* Gd2WO6 (P212121): r2SCAN+U calculated direct band gap 3.93 eV